Calculated properties

| compound | space group | method | calculated band gap [eV] | experiment |
|---|---|---|---|---|
| ordered Ga<sub>0.75</sub>Al<sub>0.25</sub>As | #160 | HSE06+D3(BJ)-ATM | 1.60 | Ga0.75Al0.25As (alloy, F-43m): band gap = 1.81 eV (film, 300 K, direct, reflectivity) |